formula & symmetry & system & method & electron affinity [eV] \\
\hline
SnGeSeTe & R3m, No. 160 & (11$\bar{2}$0) surface plane, film thickness 8.3 Å & DFT-PBEsol & 4.11 \\